Calculated properties

EV93 gives K<sub>2</sub>CaCl<sub>4</sub> (C2/m) an ε<sub>∞</sub> (isotropic average) of 2.429 and a static refractive index n(0) averaged over directions of 1.558.
r2SCAN meta-GGA gives ordered In<sub>0.5</sub>Al<sub>0.5</sub>MoO<sub>4</sub> (P-3m1) an ε<sub>∞</sub> (isotropic average) of 3.489, a static refractive index n(0) averaged over directions of 1.868 and an optical anisotropy Δn (n<sub>e</sub> − n<sub>o</sub>) of -0.090.
DFT (PBEsol) gives In3GaP4 (Amm2) (remark: doubtful) an ε<sub>∞</sub> (isotropic average) of 10.45 and a static refractive index n(0) averaged over directions of 3.232.
DFT (PBEsol) gives ordered Ba<sub>2.5</sub>Sr<sub>0.5</sub>OS<sub>2</sub> (C2/m) an ε<sub>∞</sub> (isotropic average) of 4.937 and a static refractive index n(0) averaged over directions of 2.222.